Computed values

amorphous indium gallium zinc oxide with an atomic ratio of In:Ga:Zn = 1:1:2, O atom (neighbours Ga at 1.89 Å (which has 4 O), Zn at 1.97 Å (5 O), Zn at 2.06 Å (4 O), In at 2.63 Å (6 O); 2.02 Å from the defect) at an O vacancy (charge +2; the missing O was bonded to 2 In and 2 Zn; nearest metals Zn at 2.0 Å, In at 2.4 Å, In at 2.4 Å, Zn at 3.0 Å and Ga at 3.4 Å) by r2SCAN (remark: not checked against measurements; a learned potential made the glass; includes a lasting rearrangement of the glass; without the cell's charged background, about 0.2 eV higher per unit of positive charge; with the core hole its sign may differ) => O 1s BE shift (initial state only) vs. mean O BE of the defect-free film 0.35 eV, initial-state O 1s core-level binding energy shift relative to the same atom in the defect-free structure 0.93 eV
amorphous In-Ga oxide (In:Ga = 1:1), O atom (bonded to 1 In and 2 Ga; 2.78 Å from the defect) at an O vacancy holding two H (charge 0; as two H on metals; the missing O was bonded to 2 In and 1 Ga; nearest metals Ga at 1.9 Å, In at 2.1 Å, In at 2.2 Å, Ga at 3.6 Å and In at 3.7 Å) by r2SCAN (remark: not checked against measurements; a learned potential made the glass; with the core hole its sign may differ) => O 1s BE shift (initial state only) vs. mean O BE of the defect-free film 0.14 eV, initial-state O 1s core-level binding energy shift relative to the same atom in the defect-free structure -0.11 eV
amorphous In-Ga-Zn oxide (In:Ga:Zn = 3:2:1), O atom (bonded to 3 In and 1 Ga; 3.09 Å from the defect) at an O vacancy (charge 0; the missing O was bonded to 2 In and 2 Ga; nearest metals In at 1.9 Å, Ga at 2.2 Å, In at 2.3 Å, Ga at 2.4 Å and In at 2.9 Å) by r2SCAN (remark: not checked against measurements; a learned potential made the glass; with the core hole its sign may differ) => O 1s BE shift (initial state only) vs. mean O BE of the defect-free film -0.03 eV, initial-state O 1s core-level binding energy shift relative to the same atom in the defect-free structure -0.10 eV
amorphous indium-gallium oxide (3:1 In:Ga), O atom (bonded to 2 In and 1 Ga; 3.12 Å from the defect) at interstitial H (charge +1; as a hydroxyl; nearest metals In at 2.8 Å, Ga at 2.9 Å, In at 2.9 Å, In at 3.1 Å and In at 3.1 Å) by r2SCAN (remark: not checked against measurements; a learned potential made the glass; includes a lasting rearrangement of the glass; without the cell's charged background, about 0.2 eV higher per unit of positive charge; with the core hole its sign may differ) => O 1s BE shift (initial state only) vs. mean O BE of the defect-free film 0.08 eV, initial-state O 1s core-level binding energy shift relative to the same atom in the defect-free structure -0.13 eV
amorphous InGaZnO₄, O atom (bonded to 2 Ga and 1 Zn; 2.78 Å from the defect) at an O vacancy (charge +2; the missing O was bonded to 1 Ga and 2 Zn; nearest metals Zn at 2.0 Å, Zn at 2.0 Å, Ga at 2.6 Å, Ga at 2.9 Å and In at 3.7 Å) by r2SCAN (remark: not checked against measurements; a learned potential made the glass; includes a lasting rearrangement of the glass; without the cell's charged background, about 0.2 eV higher per unit of positive charge; with the core hole its sign may differ) => O 1s BE shift (initial state only) vs. mean O BE of the defect-free film -0.23 eV, initial-state O 1s core-level binding energy shift relative to the same atom in the defect-free structure -0.25 eV
amorphous gallium-zinc oxide (2:1 Ga:Zn), O atom (bonded to 2 Ga and 1 Zn; 2.42 Å from the defect) at an O vacancy holding one H (charge -1; as H on metal; the missing O was bonded to 2 Ga and 1 Zn; nearest metals Ga at 1.3 Å, Ga at 2.0 Å, Zn at 2.1 Å, Ga at 3.1 Å and Ga at 3.3 Å) by r2SCAN (remark: not checked against measurements; a learned potential made the glass; metals trap two of the electrons, and in HSE06 such forms are almost never as stable as charge +1; without the cell's charged background, about 0.2 eV higher per unit of positive charge; with the core hole its sign may differ) => O 1s BE shift (initial state only) vs. mean O BE of the defect-free film 0.11 eV, initial-state O 1s core-level binding energy shift relative to the same atom in the defect-free structure -0.14 eV
amorphous In-Ga-Zn oxide (In:Ga:Zn = 4:1:1), O atom (bonded to 3 In and 1 Ga; 3.94 Å from the defect) at interstitial H (charge -1; as a hydroxyl; nearest metals In at 2.3 Å, Zn at 2.4 Å, In at 2.5 Å, Zn at 2.5 Å and In at 2.7 Å) by r2SCAN (remark: not checked against measurements; a learned potential made the glass; it may ionize in a larger cell; metals trap two of the electrons, and in HSE06 such forms are almost never as stable as charge +1; without the cell's charged background, about 0.2 eV higher per unit of positive charge; with the core hole its sign may differ) => O 1s BE shift (initial state only) vs. mean O BE of the defect-free film 0.59 eV, initial-state O 1s core-level binding energy shift relative to the same atom in the defect-free structure 0.00 eV
amorphous Ga2O3, O atom (neighbours Ga at 1.78 Å (which has 4 O), Ga at 1.81 Å (4 O); 3.04 Å from the defect) at an O vacancy holding one H (charge -1; as H on metal; the missing O was bonded to 3 Ga; nearest metals Ga at 1.1 Å, Ga at 1.6 Å, Ga at 2.5 Å, Ga at 3.1 Å and Ga at 3.4 Å) by r2SCAN (remark: not checked against measurements; a learned potential made the glass; metals trap two of the electrons, and in HSE06 such forms are almost never as stable as charge +1; without the cell's charged background, about 0.2 eV higher per unit of positive charge; with the core hole its sign may differ) => O 1s BE shift (initial state only) vs. mean O BE of the defect-free film -0.77 eV, initial-state O 1s core-level binding energy shift relative to the same atom in the defect-free structure -0.80 eV
amorphous indium gallium zinc oxide with an atomic ratio of In:Ga:Zn = 2:1:1, O atom (neighbours Ga at 1.89 Å (which has 4 O), In at 2.14 Å (5 O), In at 2.15 Å (5 O); 2.33 Å from the defect) at an O vacancy holding one H (charge -1; as H on metal; the missing O was bonded to 1 In, 1 Ga and 1 Zn; nearest metals In at 2.2 Å, In at 2.6 Å, Ga at 3.3 Å, Zn at 3.6 Å and Ga at 3.8 Å) by r2SCAN (remark: not checked against measurements; a learned potential made the glass; it may ionize in a larger cell; metals trap two of the electrons, and in HSE06 such forms are almost never as stable as charge +1; includes a lasting rearrangement of the glass; without the cell's charged background, about 0.2 eV higher per unit of positive charge; with the core hole its sign may differ) => O 1s BE shift (initial state only) vs. mean O BE of the defect-free film 0.33 eV, initial-state O 1s core-level binding energy shift relative to the same atom in the defect-free structure 0.87 eV
amorphous indium gallium zinc oxide with an atomic ratio of In:Ga:Zn = 1:2:1, O atom (bonded to 2 Ga and 1 Zn; 2.87 Å from the defect) at an O vacancy holding one H (charge +1; as H on metal; the missing O was bonded to 1 Ga and 3 Zn; nearest metals Zn at 1.7 Å, Zn at 1.9 Å, Zn at 2.1 Å, Ga at 2.7 Å and In at 3.5 Å) by r2SCAN (remark: not checked against measurements; a learned potential made the glass; without the cell's charged background, about 0.2 eV higher per unit of positive charge; with the core hole its sign may differ) => O 1s BE shift (initial state only) vs. mean O BE of the defect-free film -0.01 eV, initial-state O 1s core-level binding energy shift relative to the same atom in the defect-free structure -0.01 eV
amorphous indium gallium zinc oxide with an atomic ratio of In:Ga:Zn = 5:1:6, O atom (bonded to 1 In and 3 Zn; 2.79 Å from the defect) at an O vacancy holding one H (charge -1; as H on metal; the missing O was bonded to 1 In, 1 Ga and 2 Zn; nearest metals Zn at 1.9 Å, Ga at 1.9 Å, In at 2.2 Å, Zn at 2.3 Å and Zn at 3.4 Å) by r2SCAN (remark: not checked against measurements; a learned potential made the glass; it may ionize in a larger cell; metals trap two of the electrons, and in HSE06 such forms are almost never as stable as charge +1; without the cell's charged background, about 0.2 eV higher per unit of positive charge; with the core hole its sign may differ) => O 1s BE shift (initial state only) vs. mean O BE of the defect-free film 0.12 eV, initial-state O 1s core-level binding energy shift relative to the same atom in the defect-free structure 0.13 eV
amorphous indium gallium zinc oxide with an atomic ratio of In:Ga:Zn = 10:1:1, O atom (bonded to 3 In and 1 Zn; 3.94 Å from the defect) at interstitial H (charge +1; as a hydroxyl; nearest metals In at 2.5 Å, In at 2.7 Å, Zn at 2.7 Å, In at 2.9 Å and In at 3.1 Å) by r2SCAN (remark: not checked against measurements; a learned potential made the glass; without the cell's charged background, about 0.2 eV higher per unit of positive charge; with the core hole its sign may differ) => O 1s BE shift (initial state only) vs. mean O BE of the defect-free film 0.49 eV, initial-state O 1s core-level binding energy shift relative to the same atom in the defect-free structure 0.11 eV
amorphous indium gallium zinc oxide with an atomic ratio of In:Ga:Zn = 2:1:2, O atom (bonded to 3 In and 1 Zn; 3.23 Å from the defect) at an O vacancy (charge +2; the missing O was bonded to 3 In; nearest metals In at 2.2 Å, In at 2.9 Å, In at 3.0 Å, Zn at 3.1 Å and Ga at 3.6 Å) by r2SCAN (remark: not checked against measurements; a learned potential made the glass; without the cell's charged background, about 0.2 eV higher per unit of positive charge; with the core hole its sign may differ) => O 1s BE shift (initial state only) vs. mean O BE of the defect-free film 0.15 eV, initial-state O 1s core-level binding energy shift relative to the same atom in the defect-free structure 0.39 eV
amorphous In-Ga-Zn oxide (In:Ga:Zn = 3:1:1), O atom (bonded to 2 Ga and 1 Zn; 3.70 Å from the defect) at interstitial H (charge -1; as a hydroxyl; nearest metals Ga at 2.5 Å, In at 2.7 Å, In at 3.0 Å, In at 3.0 Å and In at 3.3 Å) by r2SCAN (remark: not checked against measurements; a learned potential made the glass; it may ionize in a larger cell; metals trap two of the electrons, and in HSE06 such forms are almost never as stable as charge +1; includes a lasting rearrangement of the glass; without the cell's charged background, about 0.2 eV higher per unit of positive charge; with the core hole its sign may differ) => O 1s BE shift (initial state only) vs. mean O BE of the defect-free film 0.03 eV, initial-state O 1s core-level binding energy shift relative to the same atom in the defect-free structure -0.01 eV
amorphous In-Ga-Zn oxide (In:Ga:Zn = 1:4:1), O atom (bonded to 1 In and 2 Ga; 3.12 Å from the defect) at an O vacancy holding one H (charge +1; as H on metal; the missing O was bonded to 3 Ga; nearest metals Ga at 1.8 Å, Ga at 2.3 Å, Ga at 2.8 Å, Ga at 3.0 Å and Ga at 3.1 Å) by r2SCAN (remark: not checked against measurements; a learned potential made the glass; without the cell's charged background, about 0.2 eV higher per unit of positive charge; with the core hole its sign may differ) => O 1s BE shift (initial state only) vs. mean O BE of the defect-free film 0.10 eV, initial-state O 1s core-level binding energy shift relative to the same atom in the defect-free structure -0.19 eV